Calculated properties

r2SCAN meta-GGA run on ZnTa2N4 (Pnma) finished: volumetric mass density = 9.87 g/cm³, decomposition energy ΔEd (compound minus competing phases) = 101 meV atom⁻¹, cohesive energy Ec = 6.14 eV per atom
r2SCAN meta-GGA run on SnFe₂CdAg₄O₈ (P1, No. 1) finished: bulk modulus = 132 GPa